{"formula": "oxygen vacancy with an added hydrogen atom near the interface of monoclinic HfO2(001) deposited on amorphous SiO2", "case": "0.8 Å from interface 2 in m-HfO2", "xc": "r2SCAN meta-GGA", "remark": "one site in one model; includes a wider rearrangement of the stack; the same calculation in HSE06 missed its lab check", "transition level above valence band of monoclinic HfO2 (0/-1) [eV]": 4.30}
{"formula": "interstitial H near the interface of amorphous Al2O3 on monolayer MoS2", "case": "0.4 Å into the monolayer MoS2 from interface 1, bonded to 1 O at charge +1, bonded to 1 S at charge -1", "xc": "HSE06+D3(BJ)", "remark": "one site in one model; shallow levels aren't counted; its depth differs with its charge", "stable charge across the gap of monolayer MoS2 [e]": 1}
{"formula": "amorphous In-Ga-Zn-O (In:Ga:Zn = 4:2:3)", "case": "In atom (bonded to 5 O; 3.61 Å from the defect) at an O vacancy (charge 0; the missing O was bonded to 2 In and 1 Zn; nearest metals In at 1.8 Å, Zn at 2.0 Å, In at 2.1 Å, In at 3.5 Å and Ga at 3.5 Å)", "xc": "HSE06 on r2SCAN geometries", "remark": "such values missed their lab check, which had only other elements; a learned potential made the glass; the sign means little, as η is near 1", "quadrupole coupling C_Q of ¹¹⁵In [MHz]": 189}
{"formula": "a free-standing (111) film of 5 cation layers cut from cubic (Fm-3m) ZrO2", "case": "at +3% biaxial strain, bare, held to its symmetry", "xc": "r2SCAN+rVV10", "remark": "not checked against measurements; keeps its phase only while its symmetry is held", "surface energy (mean of both faces, relative to the equally strained crystal) [J/m²]": 1.5, "energy relative to the bulk monoclinic (P21/c) phase without strain [meV per cation]": 638.6, "energy above the lowest structure found for this film [meV per cation]": 96, "magnitude of the difference between its faces' vacuum levels [eV]": 0.00}
{"formula": "amorphous Ga-Zn-O with Ga:Zn = 1:1", "case": "O atom (bonded to 2 Ga and 1 Zn at 1.83 to 1.98 Å) (the lower in coupling of 2 such), pristine, quenched model 6", "xc": "HSE06 on r2SCAN geometries", "remark": "such values missed their lab check; a learned potential made the glass", "quadrupole coupling C_Q of ¹⁷O [MHz]": 5.05}
{"formula": "non-crystalline HfO2 on top of a single WSe2 monolayer", "case": "Se vacancy with added 2 F (charge -2; 1.2 Å into the monolayer WSe2 from the interface; nearest its centre are F at 1.1 Å, F at 1.4 Å and W at 2.7 Å) in a stack", "xc": "PBEsol on HSE06+D3(BJ) geometries", "remark": "atoms' shifts narrowly missed their lab check; one small model of the interface", "initial-state W 4f binding-energy shift caused by the defect (one atom 2.7 Å from the defect's centre) [eV]": -0.21, "initial-state Hf 4f binding-energy shift caused by the defect (one atom 2.9 Å from the defect's centre) [eV]": -0.71, "initial-state W 4f binding-energy shift caused by the defect (one atom 3.0 Å from the defect's centre, the lower in value of 2 sorts there) [eV]": -1.11, "initial-state W 4f binding-energy shift caused by the defect (one atom 3.0 Å from the defect's centre, the higher in value of 2 sorts there) [eV]": -0.19, "initial-state Se 3d binding-energy shift caused by the defect (one atom 3.1 Å from the defect's centre, the lower in value of 2 sorts there) [eV]": -0.57, "initial-state Se 3d binding-energy shift caused by the defect (one atom 3.1 Å from the defect's centre, the higher in value of 2 sorts there) [eV]": -0.46}
{"formula": "a parallel bilayer of WSi2N4 sliding from AbBcBbA BcCaCcB to AbBcBbA CaAbAaC stacking", "case": "at -2% biaxial strain, sites lettered from the bottom, anions in capitals", "xc": "DFT-LDA", "remark": "not checked against measurements; the LDA lacks long-range dispersion", "interlayer binding energy [meV/Å²]": 9.14}
{"formula": "acid dissociation [As(C4H4O6)(OH)] ⇌ [As(C4H3O6)(OH)]⁻ + H⁺ in water", "case": "ligand, in any protonation state: L-tartrate", "xc": "ωB97M-V/SMD//B3LYP-D4 with 12 explicit outer waters plus a DLPNO-CCSD(T) correction found without them", "remark": "the same calculation in ωB97M-V/SMD missed its lab check; the method's mean absolute error on like measurements is 1.9 log units", "pKa at 25 °C": 5.4}
{"formula": "ferroelectric orthorhombic HfO2", "case": "pair made of H in an interstitial position and H in an interstitial position (H_i–H_i), charge -2, C1 symmetry, local vibrational mode: the 4th highest of 6", "xc": "r2SCAN meta-GGA", "share of the mode's kinetic energy (on the defect's H with the shorter distance to its nearest Hf)": 0.94, "share of the mode's kinetic energy (on the defect's H with the longer distance to its nearest Hf)": 0.03, "share of the mode's kinetic energy (on an O 2.16 Å from the defect's H)": 0.02}
{"formula": "C", "sg": "P63/mmc", "case": "graphitic phase, sheared on the (10-10) plane in the [-12-10] direction, remaining stresses zero", "xc": "rev-vdW-DF2", "remark": "past the first instability in r2SCAN+rVV10", "true shear stress (at 38.5% shear strain) [GPa]": 104.0}
{"formula": "atomic oxygen adsorbed as a layer on Al-terminated NiAl(100)", "case": "slab cell with a surface area of 1.0 nm²", "xc": "r2SCAN+rVV10//rev-vdW-DF2", "remark": "not checked against measurements; the surface itself rearranges; lies above a mixture of thinner and denser layers in rev-vdW-DF2; may be far too high, as forms that rebuild the surface were set aside", "mean formation energy per adsorbate (9.0 per nm², against O2(g)) [eV]": -4.65, "mean formation energy per adsorbate (10.0 per nm², against O2(g)) [eV]": -4.56}
{"formula": "substitutional Ag on the Ti site 4.2 Å below the Si-terminated C49-TiSi2(021) surface", "case": "lattice constants in the order a < c < b", "xc": "r2SCAN+rVV10 on rescaled rev-vdW-DF2 geometries", "remark": "the same calculation in rev-vdW-DF2 missed its lab check on pure metals; the real surface would probably be partly covered by its own adatoms", "substitution energy (Ag taken from solid Ag, Ti returned to solid Ti) [eV]": 4.72, "segregation energy (from the like site 4.5 Å deep, negative if this site is favored) [eV]": 0.24}
{"formula": "Ru65Ti35 (amorphous)", "case": "generated by the melt-quench method, ionic motion neglected", "xc": "r2SCAN + Kubo-Greenwood on PBEsol geometries", "remark": "this method missed its lab check on glasses; one sample is partly crystalline; a learned potential made the glass", "residual resistivity [μΩ cm]": 136}
{"formula": "ordered In0.5Al0.5P", "sg": "P-4m2", "case": "substitutional Ge impurity at the P site (Ge_P)", "xc": "r2SCAN meta-GGA", "distance from the Ge atom to its nearest neighbour, Al (charge +1) [Å]": 2.46, "displacement of the Ge atom from the lattice site (charge +1) [Å]": 0.23}
{"formula": "Si", "sg": "Fd-3m", "case": "substitutional Co on the Si site at the 90° Shockley partial dislocation, Burgers vector 1/6⟨112⟩, line along ⟨110⟩, glide plane (111), core structure: glide set, with the double-period reconstruction, one defect per 15.4 Å of line", "xc": "r2SCAN meta-GGA", "distance from Co to its nearest atom (at the core, charge 0) [Å]": 2.24, "Löwdin charge of Co (at the core, charge 0) [e]": 0.57, "Hirshfeld moment of Co (at the core, charge 0) [μB]": 1.19, "distance of its best site from the core's centre (charge 0) [Å]": 0.9, "excess Voronoi volume of its best site in the clean core (charge 0) [%]": 0.0}
{"formula": "perovskite CaTiO3 with 1 Zn substituting for Ti and 1 O vacancy per 8 formula units", "case": "minimum-energy configuration among those examined, symmetry P1, at zero applied stress", "xc": "DD-PBE0 on r2SCAN+rVV10 geometries", "remark": "not checked against measurements", "calculated band gap [eV]": 3.3}